According to r2SCAN, Ti4GeN3 (No. 194) has a superconducting Tc (mu* = 0.10) of 5.8 K and a superconducting Tc (mu* = 0.16) of 2.1 K.
According to r2SCAN, niobium indium carbide MAX phase has a superconducting Tc (mu* = 0.10) of 0.82 K and a superconducting Tc (mu* = 0.16) of 0.00 K.
At the PBEsol+SOC level, Hf3B4 (No. 71) shows a superconducting Tc (mu* = 0.10) of 0.00 K and a superconducting Tc (mu* = 0.16) of 0.00 K.
At the PBEsol+SOC level, Sn3Ge (P-4m2) shows a superconducting Tc (mu* = 0.10) of 0.00 K and a superconducting Tc (mu* = 0.16) of 0.00 K.
At the r2SCAN level, Hf4BiAsP2 (No. 187) shows a superconducting Tc (mu* = 0.10) of 0.00 K and a superconducting Tc (mu* = 0.16) of 0.00 K.
According to PBEsol+SOC, indium antimony telluride (No. 71) has a superconducting Tc (mu* = 0.10) of 0.49 K and a superconducting Tc (mu* = 0.16) of 0.00 K.
At the r2SCAN level, Sc5As4Se (No. 71) shows a superconducting Tc (mu* = 0.10) of 0.00 K and a superconducting Tc (mu* = 0.16) of 0.00 K.
At the r2SCAN level, titanium tin carbide MAX phase (No. 194) shows a superconducting Tc (mu* = 0.10) of 0.00 K and a superconducting Tc (mu* = 0.16) of 0.00 K.
At the r2SCAN level, Mg3FeAl9Si5 (P-62m) shows a superconducting Tc (mu* = 0.10) of 1.5 K and a superconducting Tc (mu* = 0.16) of 0.30 K.
According to r2SCAN, ZrCuGe (Pnma) has a superconducting Tc (mu* = 0.10) of 0.00 K and a superconducting Tc (mu* = 0.16) of 0.00 K.
According to r2SCAN, rock-salt yttrium monoarsenide has a superconducting Tc (mu* = 0.10) of 0.00 K and a superconducting Tc (mu* = 0.16) of 0.00 K.
At the r2SCAN level, YPtAs (P63/mmc) shows a superconducting Tc (mu* = 0.10) of 0.00 K and a superconducting Tc (mu* = 0.16) of 0.00 K.
According to r2SCAN, LaGa2Al2 (No. 139) has a superconducting Tc (mu* = 0.10) of 1.9 K and a superconducting Tc (mu* = 0.16) of 0.57 K.
According to r2SCAN, Sc2Rh5SiB2 (No. 127) has a superconducting Tc (mu* = 0.10) of 0.00 K and a superconducting Tc (mu* = 0.16) of 0.00 K.
At the PBEsol+SOC level, YScZn2Sn2 (P63/mmc) shows a superconducting Tc (mu* = 0.10) of 0.00 K and a superconducting Tc (mu* = 0.16) of 0.00 K.
According to PBEsol+SOC, Y2PdPt3Al2 (No. 156) has a superconducting Tc (mu* = 0.10) of 0.23 K and a superconducting Tc (mu* = 0.16) of 0.00 K.
At the r2SCAN level, ThTc2 (P63/mmc) shows a superconducting Tc (mu* = 0.10) of 3.5 K and a superconducting Tc (mu* = 0.16) of 1.8 K.
At the r2SCAN level, WPt (No. 51) shows a superconducting Tc (mu* = 0.10) of 0.28 K and a superconducting Tc (mu* = 0.16) of 0.00 K.
At the r2SCAN level, δ-Ni5Ga3 shows a superconducting Tc (mu* = 0.10) of 0.00 K and a superconducting Tc (mu* = 0.16) of 0.00 K.
At the r2SCAN level, MgZn2-type ZrRe2 shows a superconducting Tc (mu* = 0.10) of 11 K and a superconducting Tc (mu* = 0.16) of 7.2 K.
At the r2SCAN level, Zr2Sb (I4/mmm) shows a superconducting Tc (mu* = 0.10) of 0.68 K and a superconducting Tc (mu* = 0.16) of 0.11 K.
According to r2SCAN, Ti2AlN (R3m) has a superconducting Tc (mu* = 0.10) of 0.00 K and a superconducting Tc (mu* = 0.16) of 0.00 K.
According to r2SCAN, Hf6CoBi2 (P-62m) has a superconducting Tc (mu* = 0.10) of 1.8 K and a superconducting Tc (mu* = 0.16) of 0.67 K.
At the PBEsol+SOC level, La2Au6Si3 (P-62m) shows a superconducting Tc (mu* = 0.10) of 1.1 K and a superconducting Tc (mu* = 0.16) of 0.33 K.
At the r2SCAN level, MgZrNi4 (F-43m) shows a superconducting Tc (mu* = 0.10) of 0.00 K and a superconducting Tc (mu* = 0.16) of 0.00 K.
According to PBEsol+SOC, La5BiTe4 (No. 139) has a superconducting Tc (mu* = 0.10) of 0.00 K and a superconducting Tc (mu* = 0.16) of 0.00 K.
According to r2SCAN, o-MAX ScMo2AlC2 has a superconducting Tc (mu* = 0.10) of 5.5 K and a superconducting Tc (mu* = 0.16) of 2.4 K.
At the r2SCAN level, YTiNi (P4/nmm) shows a superconducting Tc (mu* = 0.10) of 1.7 K and a superconducting Tc (mu* = 0.16) of 0.48 K.
At the r2SCAN level, Sc2MgIr4In (No. 123) shows a superconducting Tc (mu* = 0.10) of 0.00 K and a superconducting Tc (mu* = 0.16) of 0.00 K.
At the PBEsol+SOC level, Mo2RhPt (Pmm2) shows a superconducting Tc (mu* = 0.10) of 0.19 K and a superconducting Tc (mu* = 0.16) of 0.00 K.
At the r2SCAN level, YNi4P2 (No. 136) shows a superconducting Tc (mu* = 0.10) of 0.15 K and a superconducting Tc (mu* = 0.16) of 0.00 K.
According to r2SCAN, L12 ZrIr3 (No. 221) has a superconducting Tc (mu* = 0.10) of 0.17 K and a superconducting Tc (mu* = 0.16) of 0.00 K.